compound	system	method	remark	result
substitutional V on the Mo site in freestanding monolayer 2H-MoS2	-	HSE06	-	most stable charge with Fermi level in mid gap -1 e; highest stable charge 0.00 e; lowest stable charge -1 e
Hf0.75Zr0.25O2, polar orthorhombic Pca21 structure, O sublattice 1.56% vacant with no charge compensation	unstressed, one Hf24Zr8O63 SQS, uniform polarization inversion, polar → tetragonal → reversed polar	r²SCAN+rVV10	-	volume per cation site (at the transition state) 33.29 Å³; calculated band gap (at the transition state) 1.7 eV
diamond-cubic germanium	Al diffusing interstitially, path: the lowest for long-range travel, charge +1	r²SCAN	this method missed its lab check	migration volume (positive if pressure raises the barrier) 3.5 Å³; slope of the migration barrier with tensile biaxial strain in the (001) plane -20 meV/%; slope of the migration barrier with tensile strain under uniaxial stress along [110] (minimum over orientations) -25 meV/%; slope of the migration barrier with tensile strain under uniaxial stress along [110] (maximum over orientations) 5 meV/%
Σ83 (119)[1-10] symmetric tilt grain boundary in rock-salt ZrN	-	r²SCAN	-	shortest N-N distance 2.97 Å; shortest N-Zr distance 2.02 Å; shortest Zr-Zr distance 3.11 Å